Calculated properties

ScInAl2N4 (Cmmm), at 3 GPa
functional: HSE06
calculated VBM–CBM gap: 3.18 eV

C20H28Cl2O4 (P21/c)
functional: rVV10
cell volume per atom: 9.0 A^3/atom

rhombohedral MgCd3Te4 (R3m)
functional: PET-OMat-S (machine-learned potential)
cell volume per atom: 35.9 A^3/atom

TiMnRuAl (F-43m), spins up-up-down-down
functional: PBEsol
largest single-site spin moment (m_max): 1.852 Bohr magnetons
energy relative to the solution from a ferromagnetic initial guess: 56.60 meV per Mn atom
electronic density of states near the Fermi level (within about 0.4 eV): 0.939 states/eV per atom